Computed values

Within CCSD(T)//ωB97X-D3(BJ), gaseous CoH(CO)2 (name: dicarbonylhydridocobalt) (remark: not checked against measurements; spin-contaminated) is found to have an AEA of 1.49 eV and an anion vertical electron detachment energy (VEDE) of 2.24 eV.

the gas-phase dissociative ionization e⁻ + GeCl2Br2 → GeClBr2 + Cl⁺ + 2 e⁻ was studied in PBE0-D3(BJ)//ωB97X-D3(BJ) (remark: not checked against measurements), where its thermochemical threshold at 0 K equals 16.59 eV.

Within r2SCAN+rVV10, the etch step *ReCl3 + *Cl → ReCl4(g) (the Re is an adatom, and takes Cl from the terrace) on Re(0001) with 3.8×10¹⁴ cm⁻² Cl adsorbed on the terrace (1.05 nm² cell) (remark: a structure isn't fully relaxed) is found to have a ZPE(TS) − ZPE(IS) of -0.02 eV.

Within a collision-limit estimate on CCSD(T)//PBE0-D3(BJ), the gas-phase reaction CdBr → Cd + Br (remark: not checked against measurements) is found to have an upper-bound log10 k(p→∞) at 200 °C, with k in s⁻¹ of -0.8, an upper-bound log10 k(p→∞) at 300 °C, with k in s⁻¹ of 1.7 and an upper-bound log10 k(p→∞) at 400 °C, with k in s⁻¹ of 3.5.

Intact adsorbed SiMe3(NMe2) on uncovered (111) face of rhodium (coverage 1.01 per nm²) was studied in r2SCAN on r2SCAN+rVV10 geometries, where its WF after adsorption equals 3.65 eV.

lanthanum-doped wurtzite AlN (33.3% of cation sites) ((0001) film at 0% biaxial strain, one quasi-random Al32La16N48 cell, single domain) was studied in r²SCAN (remark: the same calculation in r2SCAN+rVV10 missed its lab check), where its piezoelectric modulus d33,f of a laterally clamped film along the surface normal equals 4.61 pm/V.

Tetrakis(dimethylamido)hafnium adsorbed on a full inhibitor layer of 1-hexyne (bound by BuCCH → C6H9* + ½ H2; 6.3 per nm²), less one molecule per cell, on clean (0001) facet of Ru (1.57 nm² cell) was studied in r2SCAN+rVV10 (remark: not checked against measurements), where its adsorption energy for molecular (undissociated) adsorption, negative if favourable equals -0.60 eV.

electron-impact ion-pair formation from gas-phase Cu(O₂CH)₂ yielding Cu(O₂CH)⁺ and O₂CH⁻ was studied in B2GP-PLYP-D3(BJ)//ωB97X-D3(BJ) (remark: not checked against measurements), where its thermochemical threshold at 0 K equals 9.22 eV.